Calculated properties

diamond cubic elemental silicon in Fd-3m, #227, nearest-neighbor Zn_Si–Pt_Si pair, charge -1, spin 1/2, about Cs symmetry, nucleus: Si with 4 Si at 2.36 Å, 5.99 Å from the atom with the most spin, mean of 2 alike
functional: HSE06 hybrid DFT
remark: sensitive to the k-mesh; the isotropic part lacks core polarization
isotropic hyperfine constant a(²⁹Si): -17.3 MHz
axial component b of the ²⁹Si hyperfine tensor (A∥ = a + 2b): -2.18 MHz

3C-carborundum in F-43m, #216, point defect Rh_Si, 3C polytype, charge 0, spin 1/2, about C3v symmetry, nucleus: Si with 4 C at 1.86 to 1.89 Å, 3.12 Å from the atom with the most spin, mean of 3 alike
functional: DD-PBE0 on HSE06 geometries
remark: the isotropic part lacks core polarization
isotropic hyperfine constant a(²⁹Si): -11.7 MHz
axial component b of the ²⁹Si hyperfine tensor (A∥ = a + 2b): -1.16 MHz